First-principles data

We ran HSE06 on r²SCAN geometries on a Zn atom (neighbours O at 1.85, 1.86 and 1.94 Å; H at 1.75 Å; nearest metal In at 3.08 Å; 1.75 Å from the defect) at interstitial H (charge 0; as H on metal; nearest metals Zn at 1.8 Å, In at 2.2 Å, In at 2.8 Å, In at 3.0 Å and Zn at 3.1 Å) in amorphous In-Zn oxide (In:Zn = 5:1) (remark: a learned potential made the glass; the structure isn't a minimum in HSE06; this form is never the stable one in HSE06) and found that its s-orbital spin population in the atom's PAW sphere is -0.015 electrons, its p contribution to the atom's net spin in its projector augmented-wave (PAW) sphere is 0.008 electrons and its on-site d spin population (PAW sphere) is 0.070 electrons.
When an O atom (neighbours In at 2.10 Å (which has 4 O), Zn at 2.10 Å (4 O), In at 2.14 Å (5 O), In at 2.59 Å (5 O); 2.38 Å from the defect) at an O vacancy with one H 2.4 Å away (charge 0; as H on metal; the missing O was bonded to 2 In and 1 Zn; the metals nearest to the vacant site are In at 1.8 Å, Zn at 1.8 Å, In at 2.4 Å, In at 3.1 Å and Zn at 3.7 Å) in amorphous In-Zn oxide (In:Zn = 1:2) is calculated with r²SCAN (remark: a learned potential made the glass; this form is never the stable one in HSE06), the s-orbital spin population in the atom's PAW sphere is 0.005 electrons and the p contribution to the atom's net spin in its projector augmented-wave (PAW) sphere is 0.044 electrons.